First-principles data

H_i near the nitrided SiO2/4H-SiC(11-20) interface (2.1 Å into the amorphous SiO2 from interface 1, bonded to 1 N at charge +1, bonded to 1 Si at charge -1) was studied in TASK (remark: one site in one model; shallow levels aren't counted; its depth differs with its charge), where its equilibrium charge state for E_F = E_VBM of 4H-SiC equals 1 e and its equilibrium charge state at E_F = E_C in 4H-SiC equals -1 e.